{"formula": "the gas-phase dissociative ionization e⁻ + InMe2(CH2SiMe3) → InMe2⁺ + CH2SiMe3 + 2 e⁻", "xc": "r2SCAN-D4//ωB97X-D3(BJ)", "remark": "not checked against measurements", "thermodynamic threshold energy at 0 K [eV]": 8.39}
{"formula": "In-Ga-Zn oxide (amorphous, 5:1:6 metal atomic ratio)", "case": "O atom (bonded to 2 In, 1 Ga and 1 Zn; 3.19 Å from the defect) at interstitial H (charge -1; as H on metal; nearest metals In at 1.9 Å, In at 2.0 Å, In at 2.2 Å, Zn at 2.9 Å and In at 3.5 Å)", "xc": "HSE06 on r2SCAN geometries", "remark": "such values missed their lab check; a learned potential made the glass; usually not the lowest form at this charge; includes a lasting rearrangement of the glass", "¹⁷O NMR quadrupolar coupling parameter C_Q [MHz]": -2.60}
{"formula": "am-InGaZnO4", "case": "O atom (of a hydroxyl; neighbours In at 2.23 Å (which has 5 O), In at 2.31 Å (6 O), In at 2.34 Å (3 O); H at 0.977 Å; 0.98 Å from the defect) at interstitial H (charge -1; as a hydroxyl; nearest metals In at 2.5 Å, In at 2.5 Å, In at 2.6 Å, Zn at 2.9 Å and Ga at 3.1 Å)", "xc": "LAK on r2SCAN geometries", "remark": "such values missed their lab check; a learned potential made the glass; metals trap two of the electrons, and in HSE06 such forms are almost never as stable as charge +1; includes a lasting rearrangement of the glass", "¹⁷O NMR quadrupolar coupling parameter C_Q [MHz]": -5.34, "quadrupolar asymmetry": 0.25}
{"formula": "amorphous gallium zinc oxide with an atomic Ga:Zn ratio of 1:2", "case": "Zn atom (bonded to 4 O; to 5 O without the defect; 3.80 Å from the defect) at an O vacancy (charge +2; the missing O was bonded to 2 Ga and 2 Zn; nearest metals Zn at 1.6 Å, Zn at 2.1 Å, Ga at 2.4 Å, Ga at 2.9 Å and Zn at 3.1 Å)", "xc": "LAK on r2SCAN geometries", "remark": "such values missed their lab check; a learned potential made the glass; includes a lasting rearrangement of the glass", "⁶⁷Zn quadrupolar coupling constant C_Q [MHz]": -23.5}
{"formula": "CuAu-I AlGaAs2", "case": "substitutional hafnium impurity at the gallium site, an ordered alloy", "xc": "HSE06", "remark": "spin-orbit coupling matters here, and is left out; less sure for a partly filled d or f shell; this method missed its lab check", "donor level (0/+1) above Ev [eV]": 1.46, "donor level (0/+1) below Ec [eV]": 0.39}
{"formula": "gaseous CoCl2(NMe3)", "case": "name: dichloro(trimethylamine)cobalt", "xc": "B2GP-PLYP-D3(BJ)//ωB97X-D3(BJ)", "remark": "not checked against measurements", "ionisation energy (vertical) [eV]": 9.25, "electron affinity at the fixed neutral geometry [eV]": 1.48, "adiabatic electron affinity (AEA) [eV]": 1.65, "anion vertical detachment energy [eV]": 1.96}
{"formula": "a-SiO2 (4.1 OH/nm²)", "case": "reaction O-H* + InMe3 → O-InMe2* + CH4 (InMe3 = trimethylindium) at a full inhibitor layer of (dimethylamino)trimethylsilane (bound by SiMe3(NMe2) + H* → SiC3H9* + C2H7N; 2.8 per nm²), 1.45 nm² cell", "xc": "rev-vdW-DF2//r2SCAN+rVV10", "remark": "not checked against measurements; one patch of a glass that a learned potential made; the slab has a lower form", "transition-state energy relative to the separated reactants [eV]": 0.89, "activation barrier from the adsorbed state [eV]": 1.32, "ΔE‡ shift of the TS level by the inhibitor (inhibited − uninhibited, best site on each) [eV]": 1.39, "reaction energy with the products still adsorbed, referenced to the separated reactants [eV]": -0.47, "ΔE, separated reactants → separated products [eV]": -0.85}
{"formula": "breakdown of Co(C2H4)Cl already adsorbed on cobalt (0001) into CoCl* and C2H4*", "xc": "r2SCAN+rVV10//rev-vdW-DF2", "remark": "the same calculation in rev-vdW-DF2 missed its lab check", "forward barrier Ea,fwd, referenced to the adsorbed reactant [eV]": 0.17}
{"formula": "ZrHfO4", "sg": "P2_1, No. 4", "case": "aluminum interstitial, an ordered alloy", "xc": "r2SCAN with HSE06 band edges", "remark": "a lower state may be missing", "most positive stable charge state [e]": 3, "lowest value of q among the stable charge states [e]": -1}
{"formula": "Ru", "sg": "P6_3/mmc, No. 194", "case": "substitutional Pt solute on the Ru site at a coherent (10-12) twin boundary", "xc": "RPBE on r2SCAN geometries", "remark": "not checked against measurements", "E_seg at the tighter in-plane site of the fault, negative for binding [eV]": 0.114, "minimum segregation energy among sites near the fault, negative if attractive [eV]": -0.157}
{"formula": "Br* + Si3H8* → HBr* + SiH3SiH2SiH2* on Si-terminated C54-structured TiSi2(111)", "xc": "harmonic transition-state theory on optB88-vdW//rev-vdW-DF2", "remark": "the same calculation in rev-vdW-DF2 missed its lab check on barriers", "lg(kf/s⁻¹) at 200 °C, site-normalised, unit coverages": 1.4, "lg(kf/s⁻¹) at 300 °C, site-normalised, unit coverages": 3.5, "lg(kf/s⁻¹) at 400 °C, site-normalised, unit coverages": 4.9, "base-10 logarithm of the per-site reverse rate constant in s⁻¹ at 300 °C and unit coverages": 10.1}
{"formula": "Pt(111) with one Pt atom 2.3 Å below the surface replaced by Sn", "xc": "rev-vdW-DF2", "remark": "this method missed its lab check on pure metals", "substitution energy E_sub (Sn from solid α-Sn, Pt to solid Pt) [eV]": -1.55, "segregation energy relative to the equivalent site 4.6 Å below the surface (negative if this site is favored) [eV]": -0.28}
{"formula": "In-Ga-Zn oxide (amorphous, 2:1:2 metal atomic ratio)", "case": "O atom (bonded to 1 In, 1 Ga and 1 Zn at 1.85 to 2.17 Å), defect-free, quenched sample 3", "xc": "r2SCAN with semicore states", "remark": "such values missed their lab check; a learned potential made the glass", "¹⁷O NMR quadrupolar coupling parameter C_Q [MHz]": 4.64}
{"formula": "aqueous cleavage of the Si-N bond of Si(NH2)3-NH2 (a cluster model of silicon nitride) by NH2OH (by its O)", "case": "3 further explicit waters, etchant at 1 mol/L, associative path", "xc": "LC-ωPBE-D3(BJ)/SMD//B3LYP-D4", "remark": "this method missed its lab check; the change with temperature is unreliable; ωB97M-V's Si-N barriers are far below those from measured etch rates", "log10 of the reaction rate per bond in 1/s from the Eyring equation at 80 °C with 1 M etchant": 2.3}
{"formula": "Ta", "sg": "Im-3m", "case": "in tension along [110], other stresses relaxed", "xc": "r2SCAN", "remark": "past the first instability in r2SCAN", "interatomic distance for the most elongated Ta–Ta neighbor pair under 25% tensile strain [Å]": 3.296, "interatomic distance for the most elongated Ta–Ta neighbor pair under 27.5% tensile strain [Å]": 3.347, "interatomic distance for the most elongated Ta–Ta neighbor pair under 30% tensile strain [Å]": 3.398, "interatomic distance for the most elongated Ta–Ta neighbor pair under 32.5% tensile strain [Å]": 3.448, "interatomic distance for the most elongated Ta–Ta neighbor pair under 35% tensile strain [Å]": 3.499, "interatomic distance for the most elongated Ta–Ta neighbor pair under 37.5% tensile strain [Å]": 3.550}
{"formula": "substitutional H on one Si site 4.6 Å below the Si-terminated NiSi2(111) surface", "case": "H sits at the side of the vacancy, whose formation is included", "xc": "rev-vdW-DF2", "height of H relative to the top atomic plane of the clean surface [Å]": -4.00, "H off-centering distance [Å]": 1.06, "r(H–nearest Ni) [Å]": 1.59, "r(H–nearest Si) [Å]": 1.71, "net Bader charge of H [e]": -0.34, "max. host atom displacement [Å]": 0.14}
{"formula": "O3 adsorbed on Ge(100)-(2×1), with one OH and one H on each dimer, and every OH on the same side of the row", "case": "coverage 0.78 per nm², intact", "xc": "RPBE-D3//r2SCAN+rVV10", "remark": "not checked against measurements; at best metastable, as a reacted form is lower in r2SCAN+rVV10; a bond of the surface opens", "adsorbate binding energy Eb (more negative = stronger binding) [eV]": -0.94}
{"formula": "the gas-phase reaction Ir(nacnac)3 → Ir(nacnac)2 + nacnac", "case": "nacnac: N,N'-dimethyl-2,4-pentanediiminato", "xc": "ωB97M-V//PBE0-D3(BJ)", "remark": "not checked against measurements", "BDE at 298 K [kJ/mol]": 361.9, "ΔG (298 K, 1 bar) [kJ/mol]": 281, "ΔG (500 K, 1 bar) [kJ/mol]": 227, "ΔG (700 K, 1 bar) [kJ/mol]": 174}
{"formula": "CHC* + O* → C2* + OH* on Rh(211)", "xc": "optB88-vdW//rev-vdW-DF2", "remark": "the same calculation in rev-vdW-DF2 missed its lab check", "activation barrier with respect to the separately adsorbed reactants [eV]": 2.09}
{"formula": "monoclinic ZrO2", "case": "interstitial ruthenium diffusion, path: the lowest for long-range travel within one plane, charge +1", "xc": "HSE06", "remark": "a rival form or path lies close; the supercell may bias an open shell's anisotropy; not checked against measurements", "rate of change of the diffusion barrier with equibiaxial tensile strain in the (001) plane [meV/%]": -66, "change in migration barrier per unit tensile strain, uniaxial stress along [100] [meV/%]": 92}
{"formula": "reaction H2* + F* → HF* + H* on Mo/N-terminated β-Mo2N(001)", "xc": "optB88-vdW//rev-vdW-DF2", "remark": "the same calculation in rev-vdW-DF2 missed its lab check", "activation barrier with respect to the separately adsorbed reactants [eV]": 1.29}
{"formula": "vapor-phase SiCl2 insertion into a bond of SiCl4 producing Si2Cl6", "xc": "PBE0-D3(BJ)//ωB97X-D3(BJ)", "H(products) − H(reactants) at 298 K [kJ/mol]": -158.4}
{"formula": "3-cation-layer free-standing (0001) slab of hexagonal wurtzite ZnO (P63mc)", "case": "2×2 cell, with 1 × (O²⁻ added on the positive face and O²⁻ taken off on the negative face) per 36 Å² cell", "xc": "r2SCAN+rVV10", "remark": "the same calculation in HSE06 missed its lab check; the k-mesh can miss a band edge", "bulk-referenced ionization potential of the positively polarized surface [eV]": 6.68, "ionisation energy from the bulk band edge (polarisation's negative face) [eV]": 6.83}
{"formula": "Ge-doped polar orthorhombic (Pca2_1) Hf0.5Zr0.5O2 with Ge on 3.12% of the cation sites and uncompensated vacancies on 1.56% of the O sites", "case": "stress-free, one quasi-random Zr16Hf15GeO63 cell, uniform polarization reversal with oxygen crossing the cation planes, through Pbcm", "xc": "HSE06 on r2SCAN+rVV10 geometries", "remark": "not checked against measurements", "energy barrier for polarization reversal [meV per formula unit]": 173.7}
{"formula": "gas-phase reaction AsH2(OMe) → AsH + MeOH", "xc": "transition-state theory on ωB97M-V//PBE0-D3(BJ)", "remark": "not checked against measurements; the products need a change of spin", "log10 k∞ (s⁻¹) at 200 °C": -10.1, "log10 k∞ (s⁻¹) at 300 °C": -5.9, "log10 k∞ (s⁻¹) at 400 °C": -3.0}
{"formula": "the reaction HCO* → CO* + H* on Si-terminated NbSi2(10-12)", "xc": "optB88-vdW//rev-vdW-DF2", "remark": "not checked against measurements", "reaction energy E_rxn, non-interacting separate adsorbates [eV]": -0.21}
{"formula": "4H-SiC", "case": "substitutional fluorine impurity at the carbon site next to a substitutional phosphorus impurity at the silicon site, 4H polytype, charge +1, spin 1/2, on the hexagonal site of Si and the quasi-cubic site of C, about C1 symmetry, nucleus: Si with 4 C at 1.88 to 1.91 Å, 3.09 Å from the atom with the most spin", "xc": "PBEsol on HSE06 geometries", "remark": "the isotropic part lacks core polarization", "²⁹Si a_iso [MHz]": -19.6, "anisotropic ²⁹Si hyperfine constant b (A∥ = a + 2b) [MHz]": -2.31}
{"formula": "interstitial H atom near the interface of Al2O3 with GaN(0001)", "case": "2.0 Å into the amorphous Al2O3 from interface 2, the N face, (000-1), of GaN against Al2O3, bonded to 1 O at charge +1, bonded to 2 Al at charge -1, Fermi level at the VBM of GaN, against H2 molecules", "xc": "r2SCAN", "remark": "one site in one model; not checked against measurements", "E^f (q = +1) [eV]": -0.94, "E^f (q = 0) [eV]": 2.41}
{"formula": "GaN", "case": "substitutional copper impurity at the gallium site, charge -1, spin 1/2, about Cs symmetry, nucleus: Ga with 4 N at 1.92 to 1.97 Å, 3.14 Å from the atom with the most spin, mean of 2 alike", "xc": "HSE06", "remark": "the isotropic part lacks core polarization", "⁶⁹Ga isotropic hyperfine coupling [MHz]": -21.2, "⁶⁹Ga anisotropic hyperfine parameter b (A∥ = a + 2b) [MHz]": 0.64}
{"formula": "aqueous equilibrium [Ru(H2O)6]³⁺ + C6H6NO6³⁻ ⇌ [Ru(C6H6NO6)(H2O)2] + 4 H2O", "case": "ligand, in any protonation state: nitrilotriacetate", "xc": "PBE0-D3(BJ)/SMD//B3LYP-D4 with no outer waters", "remark": "the same calculation in ωB97M-V/SMD missed its lab check; the method's mean absolute error on like measurements is 8.8 log units", "log10 of the stability constant at 25 °C": 58.0}
{"formula": "borophosphosilicate glass with three B and two P to 14 Si (modelled as Si28B6P4O75)", "case": "reaction B-O + HCl → B-Cl + H-O of one molecule with one B-O bond, mean over 3 typical bonds", "xc": "PBE0-D3(BJ) on r2SCAN+rVV10 geometries", "remark": "the same calculation in r2SCAN+rVV10 missed its lab check on reaction energies; the glass is a bond-switching model; at some sites the attacked bond doesn't fully break", "overall reaction energy from the free gas molecule and guest-free glass to the product (negative if downhill) [eV]": 0.50}
{"formula": "zircon-type HfSiO4", "case": "substitutional bismuth impurity at the hafnium site, in its lowest form at each charge", "xc": "r2SCAN", "remark": "not checked against measurements", "lowest diagonal component of the elastic dipole tensor in its principal axes, for charge state -1 and a Fermi level at the valence band edge (positive if it swells the crystal) [eV]": 21.3, "elastic dipole tensor, middle principal component, q = -1, EF at VBM, positive if the defect expands the lattice [eV]": 21.3, "elastic dipole tensor, max. principal value (q = -1, EF at VBM, > 0 for expansion) [eV]": 22.3}